DFT results

CaHgBi in No. 216 by PET-MAD-S 1.6 (machine-learned potential) → enthalpy of formation -0.53 eV per atom
SnCl₄ in No. 13 by PBE+D3(BJ) (remark: doubtful) → harmonic mean of the directional hole effective masses 1.931 mₑ